First-principles data

| formula | space group | system | functional | remark | result | observed |
|---|---|---|---|---|---|---|
| ordered HfSi₀.₅Ge₀.₅ | Pmmm, #47 | - | PBE | - | volume 18.5 Å³ per atom | - |
| Ti4HfCN4 | R3m | - | PET-MAD-S 1.6 (machine-learned potential) | - | volume 10.1 Å³ per atom | - |
| cubic strontium hafnate | - | - | PW91 | doubtful: it includes the strain energy of another functional's geometry | formation energy -3.47 eV per atom | SrHfO3 (monoclinic): formation enthalpy = -1783.6 kJ/mol (298 K) |
| Ge4TeSe3 | R3m | +3.6% uniaxial strain along [0001] | PBEsol | - | lattice constant a 7.921 Å; lattice constant c 10.44 Å; density 5.752 g/cm³; mean distance to the nearest neighbour 2.662 Å; shortest distance from Ge to its first shell of neighbours 2.640 Å; longest distance from Ge to its first shell of neighbours 3.130 Å | - |